Calculated properties

CrTiCN (Cm, #8); r2SCAN; mean atomic volume 9.4 Å^3/atom
BiRuO3 (R3c), +1.5% biaxial strain in the (0001) plane; PBEsol; mean atomic volume 11.9 Å^3/atom